* Ge5Si3C4 (Pm), Ga substituting for Ge (site 2 of 5), 10% Ga: DFT (LDA) D(E) averaged from about 0.4 eV below to about 0.4 eV above E_F 0.074 states/eV per atom
* Au4ZrLu (C2/m): DFT (PBEsol) D(E) averaged from about 0.4 eV below to about 0.4 eV above E_F 0.346 states/eV per atom
* HfSiO (P4/nmm): DFT (PBE) D(E) averaged from about 0.4 eV below to about 0.4 eV above E_F 0.188 states/eV per atom
* Si4GeC3 (P-43m): r2SCAN+D3(BJ) (remark: doubtful) D(E) averaged from about 0.4 eV below to about 0.4 eV above E_F 0.094 states/eV per atom
* ordered Hf0.5Zr0.25Ti0.25N (P2/m), Sn substituting for Ti (Sn(Ti)), site fraction 1/4: SCAN D(E) averaged from about 0.4 eV below to about 0.4 eV above E_F 0.358 states/eV per atom
* fluorite-type CoSi2, neutral N at an interstitial site (N(i)), 24-atom host supercell: DFT (PBEsol) D(E) averaged from about 0.4 eV below to about 0.4 eV above E_F 0.314 states/eV per atom
* Sn2CuAg5 (Pm), Au substituting for Ag (Au(Ag)) (site 2 of 5), ε_biaxial = +0.8%, strain plane (001) in the ordered-cell basis, Au doping level 5%: DFT (PBEsol) D(E) averaged from about 0.4 eV below to about 0.4 eV above E_F 0.262 states/eV per atom
* PtHfSe2Te2, neutral Pt vacancy defect (Vac(Pt)) in a sheet, 36-atom host supercell: r2SCAN+D3(BJ)-ATM (remark: doubtful) D(E) averaged from about 0.4 eV below to about 0.4 eV above E_F 0.220 states/eV per atom
* AlIn2AsSb2 (P3m1), Cd substituting for Al (Cd(Al)), site fraction 1/4: DFT (LDA) D(E) averaged from about 0.4 eV below to about 0.4 eV above E_F 0.156 states/eV per atom
* B1 HfN, neutral N interstitial (N(i)), 32-atom host supercell: optB86b-vdW D(E) averaged from about 0.4 eV below to about 0.4 eV above E_F 0.291 states/eV per atom
* VTiSi4 (Amm2): DFT (r2SCAN) D(E) averaged from about 0.4 eV below to about 0.4 eV above E_F 0.434 states/eV per atom
* ordered W0.875Mo0.125 (C2/m), neutral Mo vacancy defect (Vac(Mo)), 32-atom host supercell: DFT (r2SCAN) D(E) averaged from about 0.4 eV below to about 0.4 eV above E_F 0.457 states/eV per atom
* GeSi4C (P3m1): DFT (PBE) D(E) averaged from about 0.4 eV below to about 0.4 eV above E_F 0.114 states/eV per atom
* MnSe2 (Pa-3): DFT (r2SCAN) (remark: not the ground state) D(E) averaged from about 0.4 eV below to about 0.4 eV above E_F 0.529 states/eV per atom, spin polarization P close to the Fermi level -8.33 %, max. atomic spin moment m_s 3.148 Bohr magnetons; vs expt.: MnSe2 (cubic, Pa-3): ordered moment = 5 μB (for Mn, 4.2 K)
* In3Au2Pd (Cmmm), Ag substituting for Pd (Ag(Pd)), site fraction 1/6: DFT (r2SCAN) D(E) averaged from about 0.4 eV below to about 0.4 eV above E_F 0.329 states/eV per atom
* HoYN2 (P4/mmm): DFT (PBEsol) D(E) averaged from about 0.4 eV below to about 0.4 eV above E_F 0.845 states/eV per atom, spin polarization P close to the Fermi level -94.61 %, max. atomic spin moment m_s 3.854 Bohr magnetons, enthalpy of mixing ΔH_mix from the Fm-3m end members HoN and YN -2.456 meV/atom
* C54 TiGe2 (Fddd), Al substituting for Ge, 1 in 24: DFT (PBEsol) D(E) averaged from about 0.4 eV below to about 0.4 eV above E_F 0.398 states/eV per atom
* NbW3Se8 (Pmm2): GFN1-xTB (tight binding) D(E) averaged from about 0.4 eV below to about 0.4 eV above E_F 0.302 states/eV per atom
* ScTaGe2Te2 (P4mm): DFT (PBE) D(E) averaged from about 0.4 eV below to about 0.4 eV above E_F 0.300 states/eV per atom
* LaPt2Si2 (P4/nmm): DFT (r2SCAN) D(E) averaged from about 0.4 eV below to about 0.4 eV above E_F 0.455 states/eV per atom
* ordered Si0.5Ge0.1Sn0.4 (R3m), P substituting for Si (P(Si)) (site 4 of 5), 20% P-doped: DFT (PBEsol) (remark: doubtful) D(E) averaged from about 0.4 eV below to about 0.4 eV above E_F 0.202 states/eV per atom
* L12 InMg3 (Pm-3m): DFT (PBEsol) D(E) averaged from about 0.4 eV below to about 0.4 eV above E_F 0.403 states/eV per atom
* BiCuOTe (P4/nmm), Sb substituting for Te (Sb(Te)), site fraction 1/8: DFT (PBE) D(E) averaged from about 0.4 eV below to about 0.4 eV above E_F 0.180 states/eV per atom
* rutile IrO2, P substituting for O (P(O)), site fraction 1/16: DFT (PBE) D(E) averaged from about 0.4 eV below to about 0.4 eV above E_F 0.478 states/eV per atom